First-principles data

HSE06 on r²SCAN geometries predicts that a Zn atom (neighbours O at 1.97, 2.00 and 2.11 Å; nearest metal Zn at 2.48 Å; 1.69 Å from the defect) at an O vacancy (charge +1; the missing O was bonded to 1 In and 3 Zn; nearest metals Zn at 1.7 Å, Zn at 2.3 Å, Zn at 2.4 Å, In at 2.6 Å and Zn at 3.3 Å) in amorphous In-Zn-O with In:Zn = 1:5 (remark: a learned potential made the glass; this form is never the stable one in HSE06) has a l = 0 component of the spin population in the atom's PAW augmentation sphere of 0.062 electrons, a p spin population ρ<sub>p</sub> inside the atom's PAW sphere of 0.043 electrons and a d-projected spin population within the atomic PAW sphere of 0.019 electrons.
BEEF-vdW on rev-vdW-DF2 geometries gives an ordered monolayer of the phosphonic acid C11H25O3P (R-PO(OH)2 → RPO3H* + H*, R = undecyl, H* on a surface anion) on adsorbate-free monoclinic ZrO<sub>2</sub>(-111) surface (remark: not checked against measurements; a small difference, which magnifies errors; at one density or more, a proton has passed between the heads, so the equation gives their average form; at one density or more, protons moved, so the layer isn't quite the equation's product) a reaction energy per additional molecule as coverage goes from 2.25 to 4.51 nm⁻² (negative if favourable) of -1.4 eV.
optB88-vdW//rev-vdW-DF2 gives adsorbed SiCl<sub>3</sub>CH<sub>3</sub> on Co/Si-terminated CoSi(100) (remark: the same calculation in rev-vdW-DF2 missed its lab check; an adsorbed state has a lower form, perhaps behind a barrier) an energy of adsorption (negative = exothermic) of -0.78 eV and a reaction energy of formation from gaseous CH<sub>4</sub>, SiH<sub>4</sub>, HCl and H<sub>2</sub> of -3.23 eV.
DD-r²SCAN gives Se at the O position (Se<sub>O</sub>) in InGaZnO<sub>4</sub> (No. 10) (with an ordered cation distribution, O site with local environment 1 Ga + 3 In, mean neighbour distance 2.15 Å, net spin moment 1 μB when the charge is +3 and 0 μB when it is +2, in a metastable geometry when it is +2) (remark: it has rearranged away from the named sites; one charge is never the lowest (negative U); an unsure charge correction) a transition level ε(+2/+3) measured from the VBM of 1.09 eV and a transition level ε(+2/+3) measured down from the CBM of 2.99 eV.
B2GP-PLYP-D3(BJ)//ωB97X-D3(BJ) predicts that the gas-phase ion-pair formation e⁻ + InH3(NMe3) → InH2(NMe3)⁺ + H⁻ + e⁻ (remark: not checked against measurements) has a thermochemical threshold at 0 K of 7.95 eV.
HSE06 ΔSCF gives an O atom (bonded to 2 Si at 1.63 Å with an angle of 129°; 6.0 Å into the amorphous SiO2 from the interface) in a stack of amorphous HfO2 on amorphous SiO2 (remark: atoms' shifts narrowly missed their lab check; one small model of the interface; includes this model's interface dipole) an O 1s binding energy shift relative to the average inside the amorphous HfO<sub>2</sub> of 1.66 eV.
RPBE//PBE0-D3(BJ) predicts that the gas-phase reaction cyclo[CH2CH2CH2CHCH] → CpH + H2 (remark: not checked against measurements) has a ΔH_298K of reaction of 79.2 kJ mol⁻¹.
one-shot HSE06 on r²SCAN+rVV10 orbitals and geometries predicts that a substrate-free alpha-Al<sub>2</sub>O<sub>3</sub> film (R-3c corundum) with (0001) orientation and 8 layers of cations (indexed with a = 4.8 Å, b = 4.8 Å, c = 13.0 Å, coverage of 2 H<sub>2</sub>O per 20 Å² on each surface) (remark: this method missed its lab check; some molecules are loosely bound and turn easily; sensitive to the arrangement of H; the k-mesh can miss a band edge) has an ionisation energy from the bulk band edge (mean of both faces) of 8.18 eV.
r²SCAN + T-matrix and Boltzmann transport predicts that Ca at the In position (Ca<sub>In</sub>) in InP (defect charge -1, concentration 1e20 cm⁻³, carrier-phonon scattering not included) (remark: this method missed its lab check on dopants that give free carriers) has a mean phonon-defect scattering rate at 0.5 THz (mass perturbation only) of 0.021 ns⁻¹, a mean phonon-defect scattering rate at 1 THz (mass perturbation only) of 0.39 ns⁻¹, a mean phonon-defect scattering rate at 1.5 THz (mass perturbation only) of 2.8 ns⁻¹, a mean phonon-defect scattering rate at 2 THz (mass perturbation only) of 15 ns⁻¹ and a mean phonon-defect scattering rate at 3 THz (mass perturbation only) of 77 ns⁻¹.
r²SCAN + T-matrix and Boltzmann transport gives the Si interstitial (Si<sub>i</sub>) in AlN (charge state +2, free-carrier scattering neglected, directionally averaged) (remark: this method missed its lab check on dopants that give free carriers; the defect's scattering is probably a little low; rough, as a distortion around the defect is nearly unstable) a k<sub>L</sub> (300 K, defect conc. 1e17 cm⁻³) of 343 W/m·K, a phonon heat conductivity for 1 × 10¹⁸ defects per cubic centimetre at room temperature of 330 W/m·K, a κ<sub>L</sub> at room temperature with 1 × 10¹⁹ defects/cm³ of 264 W/m·K, a κ<sub>L</sub> at room temperature with 1 × 10²⁰ defects/cm³ of 117 W/m·K and a phonon thermal conductivity at room temperature and a defect density of 1 × 10²¹ cm⁻³ of 30.1 W/m·K.
r²SCAN-D4//ωB97X-D3(BJ) predicts that the dissociation of gaseous BCl<sub>3</sub>(NH<sub>3</sub>) into BCl<sub>3</sub> and NH<sub>3</sub> (remark: not checked against measurements) has a bond dissociation energy at 0 K of 0.96 eV.
CCSD(T)//PBE0-D3(BJ) predicts that the gas-phase reaction AlEtCl2 → AlEtCl + Cl (remark: not checked against measurements) has a BDE_298 of 493.0 kJ mol⁻¹.
DFT (LDA) predicts that polar orthorhombic (Pca21) ZrO2 with Mg on 3.12% of the cation sites and compensating vacancies on 1.56% of the O sites ((001) film at +2% biaxial strain, one quasi-random Zr31MgO63 cell) (remark: not checked against measurements) has an a-axis length of 5.307 angstrom, a unit-cell dimension along the b axis of 5.115 angstrom and a c of 4.977 angstrom.
r²SCAN+rVV10 gives monoclinic P21/c ZrO<sub>2</sub> with 3.12% cation-site Ba doping and 1.56% of O sites vacant for charge compensation (epitaxial constraint: polar phase (001), biaxial strain +3%, orientation of lowest energy for this phase, 1 SQS, Zr<sub>31</sub>BaO<sub>63</sub>) a Ba effective coordination number of 5.8, an average bond length l<sub>av</sub> of Ba of 2.549 angstrom, a Zr effective coordination number of 6.5, an average bond length l<sub>av</sub> of Zr of 2.142 angstrom, an O effective coordination number of 3.3 and an average bond length l<sub>av</sub> of O of 2.146 angstrom.
optB86b-vdW predicts that a stack of α-In2Se3-type In2S3 (fourfold side up), α-In2Se3-type In2S3 (fourfold side down) and α-In2Se3-type In2S3 (fourfold side down) (bottom to top) in AcBbA BaAcB AbBcA stacking (site letters run upward through the stack, cations lowercase and anions uppercase) (remark: not checked against measurements; rough, as the gap is nearly or fully closed) has a perpendicular separation of neighbouring atomic planes across the gap between layers 1 and 2 from the bottom of 3.000 angstrom and a perpendicular separation of neighbouring atomic planes across the gap between layers 2 and 3 from the bottom of 2.927 angstrom.
HSE06 on r²SCAN geometries gives InGaZnO4 (R3m) with W on 11.1% of the Ga sites (1.4×10²¹ cm⁻³) (crystal with Ga and Zn in separate layers, periodic array of neutral dopants, at the undoped r2SCAN lattice, site symmetry m, no spin-orbit coupling) (remark: not checked against measurements; another form is close in energy, and other methods may prefer it) a calculated mean energy of the majority-spin W d level in the gap (above the valence band edge) of 2.63 eV, a calculated bottom of the majority-spin W d level in the gap (above the valence band edge) of 2.61 eV, a calculated top of the majority-spin W d level in the gap (above the valence band edge) of 2.66 eV, a filling of the majority-spin W d level in the gap of 100 % and a share on W of the majority-spin W d level in the gap of 72 %.
DD-PBE0 gives amorphous Ga<sub>2</sub>O<sub>3</sub> containing an H_i defect (mean value over samples) (remark: a learned potential made the glass; the activation energy is too high, to judge by measurements) a long-range diffusion barrier relative to the most stable site, q = +1 of 1.43 eV.
r²SCAN-D4//PBE0-D3(BJ) gives gaseous NiCl2(PMe3)2 (remark: a ground state's spin is unsure) a singlet → triplet spin-state energy ΔE of 17.6 kJ mol⁻¹.
HSE06 ΔSCF predicts that an added Sb atom (bonded to 3 Si at 2.55 to 2.65 Å and 1 Hf at 3.34 Å; 0.3 Å into the Si from the interface) at a Si dangling bond (backed by three Si) with Sb in place of the Si (charge 0; 0.3 Å into the Si from the interface) in a stack of HfO<sub>2</sub> layer on the (001) surface of silicon (remark: atoms' shifts narrowly missed their lab check; one small model of the interface) has a difference of the Sb 3d binding energy from that of gaseous SbH3 (the solid's counted from the valence band maximum of Si, and the gas's from the vacuum level) of -7.99 eV.
scalar-relativistic r²SCAN predicts that an isolated neutral S–Rb atom pair (best candidate found for the electronic ground state) has an E(HOMO) at a distance of 0.2 Å of -4.88 eV, an E(HOMO) at a distance of 0.25 Å of -5.76 eV, an E(HOMO) at a distance of 0.3 Å of -6.27 eV, an E(HOMO) at a distance of 0.35 Å of -5.09 eV, an E(HOMO) at a distance of 0.4 Å of -4.11 eV and an E(HOMO) at a distance of 0.45 Å of -3.34 eV.
HSE06 on r²SCAN+rVV10 geometries gives halite-type Al<sub>0.75</sub>Sc<sub>0.25</sub>N with indium replacing 16.7% of the host cations (zero external stress, random alloy modelled by one Al<sub>28</sub>Sc<sub>12</sub>In<sub>8</sub>N<sub>48</sub> SQS) (remark: not checked against measurements) a valence band offset relative to the wurtzite phase (anion-aligned) of 0.88 eV and a conduction band minimum relative to that of the wurtzite phase, anion-aligned of 0.11 eV.
DFT-r2SCAN gives a single interstitial Ir atom in a-Si<sub>3</sub>N<sub>4</sub> (+1 charge state, Fermi level at the middle of the gap, averaged over supercells using the most stable site in each) (remark: not checked against measurements; a learned potential made the glass; the guest binds to a flaw of the glass in some cells) a dissolution energy relative to bulk Ir of 2.87 eV and a solution energy relative to a free Ir atom of -4.23 eV.
HSE06 (relaxed in HSE06) gives O-site vacancy in 1:1 Ga:Zn amorphous oxide (cation atomic ratio) (remark: a learned potential made the glass; probably too shallow; leaves out levels buried in the valence band) a site-to-site spread (SD) of the occupied defect Kohn-Sham eigenvalue, charge state 0 of 0.33 eV.
HSE06 on r²SCAN+rVV10 geometries gives (B, Y)-codoped AlN in the rocksalt structure (12.5% and 12.5% of cation sites, respectively) (zero external stress, random alloy modelled by one Al<sub>36</sub>B<sub>6</sub>Y<sub>6</sub>N<sub>48</sub> SQS) (remark: not checked against measurements) a valence band offset relative to the wurtzite phase (anion-aligned) of -0.02 eV and a conduction band minimum relative to that of the wurtzite phase, anion-aligned of 0.14 eV.